Formula	System	Functional	Remark	Gibbs energy of the reactant complex relative to the separated reactants (25 °C) [kJ/mol]	Gibbs energy of the intermediate relative to the separated reactants (adduct, 25 °C) [kJ/mol]	Gibbs energy of the product complex relative to the separated reactants (25 °C) [kJ/mol]
GeH(SiH3)F-H + H2O2 reaction (aqueous Ge-H oxidation, cluster model of SiGe)	3 more waters included explicitly, 1 mol dm⁻³ etchant, oxidation proceeds stepwise	ωB97M-V/SMD//B3LYP-D4	this method missed its lab check	24.3	66.2	-359.7